DFT results

Crystal & Case & Method & Remark & C_Q(¹⁷O) [MHz] & Electric field gradient asymmetry parameter \\
\hline
amorphous In-Ga-Zn oxide (In:Ga:Zn = 1:1:4) & O atom (neighbours Zn at 1.99 Å (which has 4 O), In at 2.14 Å (6 O), In at 2.21 Å (5 O), In at 2.44 Å (6 O); 2.55 Å from the defect) at an O vacancy holding one H (charge -1; as H on metal; the missing O was bonded to 1 In and 2 Zn; nearest metals Zn at 1.6 Å, Zn at 1.8 Å, In at 1.8 Å, In at 2.8 Å and Zn at 2.8 Å) & HSE06 on r²SCAN geometries & such values missed their lab check; a learned potential made the glass; metals trap two of the electrons, and in HSE06 such forms are almost never as stable as charge +1 & 1.58 & 0.41 \\